[r2SCAN+rVV10] bare AlAs(110), reaction Sn (adatom) + Al (top layer) → Sn (top layer) + Al (adatom) (incorporation of an adatom), slab area 1.36 nm² per cell (remark: charges from the smooth valence density): Bader charge of the Sn atom (as an adatom) = 0.00 e, Bader charge of the Sn atom (in the top layer) = 0.67 e
[r2SCAN+rVV10] stibnite Sb2S3 in Pnma, Sn on S's site, on the 4c site with 3 Sb neighbours at a mean 2.75 Å: Bader charge on Sn for defect charge state q = +6 = 1.05 e, Bader charge on Sn for defect charge state q = +4 = 1.01 e, Bader charge on Sn for defect charge state q = +2 = 0.78 e, Bader charge on Sn for defect charge state q = 0 = 0.46 e, Bader charge on Sn for defect charge state q = -2 = 0.03 e
[r2SCAN+rVV10] fluorinated rutile SnO2(110) slab with 9.3 surface F per nm², top Sn atom (originally bonded to 5 O and 1 F) carrying 2 OiPr (the surface has 2 F fewer), 1.29 nm^2 surface supercell (remark: a state may be metastable; sensitive to the slab's thickness): Bader charge of the Sn atom = 2.57 e, total Bader charge of the ligands = -1.05 e, displacement of the Sn atom toward the vacuum = 1.14 Å, length of the shortest bond between Sn and a surface atom = 2.11 Å, remaining surface coordination of the Sn atom, ligands excluded = 3